We ran DFT-r2SCAN on a cadmium dopant on a magnesium site (14-fold site) in Mg-Zn compound Mg4Zn3 (space group P6/mmm) (on 1 of 24 sublattice sites) and found that its substitution energy is 0.07 eV.
We ran DFT-PBEsol on a gallium dopant on a boron site in Al2BAs3 (space group I-4m2) (on 1 of 5 sublattice sites) and found that its substitution energy is -2.00 eV.
We ran rVV10 on a bismuth dopant on a molybdenum site (next to 4 S and 2 Se) in Ta2Mo3S5Se5 (space group P1) (on 1 of 6 sublattice sites) and found that its substitution energy is 4.15 eV.
When a platinum dopant on a copper site in lanthanum nickel copper arsenide (La2Ni3CuAs4) (space group P-4m2) (on 1 of 4 sublattice sites) is calculated with DFT-r2SCAN, the substitution energy is -0.48 eV.
When Cd substituting for Ga in Y2Ir3GaSi4 (space group P-4m2) (1 in 4) is calculated with SevenNet-0 (machine-learned potential), the substitution energy is 0.86 eV.
When a sulfur dopant on a phosphorus site (site 4 of 5) in In4Al4P5Sb3 (space group Pm) (on 1 of 10 sublattice sites) is calculated with PET-OMat-S (machine-learned potential), the substitution energy is -0.28 eV.
We ran r2SCAN+D4+SOC on a selenium dopant on a sulfur site (next to 2 Cd and 2 Zn) in cadmium zinc sulfide (CdZnS2) (space group I-4m2) (on 1 of 16 sublattice sites) and found that its substitution energy is 0.36 eV.
When an antimony dopant on a silicon site in WTi2C2Si (space group P63/mmc) (on 1 of 8 sublattice sites) is calculated with PET-OMat-S (machine-learned potential), the substitution energy is 0.71 eV.
We ran DFT-PBEsol on a nickel dopant on an iridium site in europium iridium aluminum silicide (EuIrAl4Si2) (space group P4/mmm) (on 1 of 4 sublattice sites) and found that its substitution energy is 1.03 eV.
We ran DFT-PBEsol on a gallium dopant on a scandium site in Sc6TeO12 (space group R-3) (on 1 of 12 sublattice sites) (remark: doubtful: the cell isn't fully relaxed) and found that its substitution energy is 4.84 eV.
We ran DFT-HSE06 on Se substituting for Nb in fergusonite YNbO4 (space group C2/c) (1 in 4) and found that its substitution energy is 8.93 eV.
When a nickel dopant on a platinum site (next to 8 Co, 2 Nb and 2 Ti) in Ti-Nb-Co-Pt compound Ti2NbCo6Pt3 (space group Pm) (on 1 of 6 sublattice sites) is calculated with DFT-r2SCAN (remark: doubtful: the cells may be in different spin or electronic states, so their differences needn't come from the stated change), the substitution energy is -0.73 eV.
We ran DFT-HSE06 on a mercury dopant on a gold site in gold nickel antimonide (AuNiSb) (space group F-43m) (on 1 of 8 sublattice sites) (remark: doubtful) and found that its substitution energy is 0.11 eV.
We ran r2SCAN+SOC on Si substituting for Sb in La2Ni4SbAs3 (space group P-4m2) (1 in 4) (remark: doubtful: it includes the strain energy of another functional's geometry) and found that its substitution energy is -0.61 eV.
When a phosphorus dopant on an indium site in pyrochlore indium germanate (on 1 of 8 sublattice sites) is calculated with r2SCAN+D3(BJ), the substitution energy is 2.74 eV.
We ran r2SCAN-L on Te substituting for Sb (next to 1 Al and 3 Ga) in Ga5Al3As6Sb2 (space group Pm) (1 in 4) (remark: doubtful: it includes the strain energy of another functional's geometry) and found that its substitution energy is 0.48 eV.
We ran SOGGA11 on a selenium dopant on a copper site in chalcopyrite CuBS2 (on 1 of 8 sublattice sites) (remark: doubtful) and found that its substitution energy is 3.67 eV.
We ran r2SCAN+SOC on In substituting for Ti in δ′-Ti2N (space group I41/amd) (1 in 20) (remark: doubtful: it includes the strain energy of another functional's geometry) and found that its substitution energy is 3.50 eV.
We ran vdW-DF2 on an indium dopant on an aluminum site (site 3 of 6) in Al4As3Sb (space group Cm) (on 1 of 24 sublattice sites) (remark: doubtful: it includes the strain energy of another functional's geometry) and found that its substitution energy is 0.80 eV.
We ran PET-OMAD-S (machine-learned potential) on Au substituting for Ag in Ba3Ag2 (space group R-3) (1 in 12) and found that its substitution energy is -0.95 eV.
When an arsenic dopant on an antimony site in Y4SiSb2 (space group I-42d) (on 1 of 8 sublattice sites) is calculated with DFT-r2SCAN, the substitution energy is -0.54 eV.
When an arsenic dopant on a selenium site (next to 6 Pb) in MgPb5SSe5 (space group P2/m) (on 1 of 10 sublattice sites) is calculated with DFT-HSE06, the substitution energy is 1.74 eV.
We ran PET-MAD-S 1.6+D3(BJ) (machine-learned potential) on a gold dopant on a silver site in silver arsenide (AgAs2) (space group P21/c) (on 1 of 8 sublattice sites) and found that its substitution energy is -0.02 eV.
When a germanium dopant on an indium site in Ca-Y-Ag-In compound CaYAgIn (space group F-43m) (on 1 of 8 sublattice sites) is calculated with DFT-PBEsol, the substitution energy is -0.70 eV.